First-principles data

α-Al2O3 (0001) (hydroxylated, bridging OH: 15.3 nm⁻²), C atom (bonded to 3 H and Al; C-Al 1.98 Å; one of 2 alike) of intact adsorbed Al2Me6, coverage 0.73 per nm²; HSE06 ΔSCF on r2SCAN+rVV10 geometries (remark: not checked against measurements; partly dissociated, with a bond stretched by over 18%); core-level C 1s binding-energy shift (relative to C bonded to 3 H and Al in gaseous Al2Me6): -1.59 eV
hydroxylated monoclinic HfO2 (-111) facet with 2.3 terminal OH and 2.3 μ-OH groups per nm², C atom (bonded to 3 H and Si; one of 3 alike) of intact adsorbed SiMe3(OMe), coverage 0.76 per nm²; r2SCAN ΔSCF on r2SCAN+rVV10 geometries (remark: not checked against measurements; at best metastable, as a reacted form is lower); ΔE_B(C 1s) relative to C bonded to 3 H and Si in the free SiMe3(OMe) molecule: 0.05 eV
(101)-oriented α-cristobalite SiO2 with a single-silanol surface concentration of 4.9 × 10¹⁴ cm⁻², C atom (in C2H7NOSb; bonded to 3 H and N; C-N 1.47 Å) of the adsorbed product of the step O-Sb(NMe2)2* + H2O → O-Sb(NMe2)(OH)* + HNMe2 (earlier: Sb(NMe2)3 binds at O-H and loses NMe2 as HNMe2), coverage 0.61 per nm²; HSE06 ΔSCF on r2SCAN+rVV10 geometries (remark: not checked against measurements; the product may have lower forms; less sure, as electrons probably drifted into a level that the hole pulls down); core-level C 1s binding-energy shift (relative to C bonded to 3 H and N in gaseous Sb(NMe2)3): 0.97 eV
clean Ru(0001), C atom (in C7H9; bonded to 2 H and 2 C) of the adsorbed product of the step Ru(EtCp)2 → Ru(EtCp)* + EtCp*, coverage 0.99 per nm²; PBEsol ΔSCF on r2SCAN+rVV10 geometries (remark: not checked against measurements; the product may have lower forms); core-level C 1s binding-energy shift (relative to C bonded to 2 H and 2 C in gaseous Ru(EtCp)2, after adding the adsorbate-free surface's work function): -0.20 eV